Calculated properties

| compound | symmetry | functional | cell volume per atom [Å³/atom] |
|---|---|---|---|
| HfZr3Ni6 | Cm | DFT-PBEsol | 14.8 |
| NiSi₂P₃ | Imm2, No. 44 | DFT-PBEsol | 17.0 |
| GaAlLiSc₂ | Pmc2₁, No. 26 | PET-OMAD-S (machine-learned potential) | 19.3 |
| SnAg₄Ba₂As₃ | P4̄m2, No. 115 | DFT-PBEsol | 23.3 |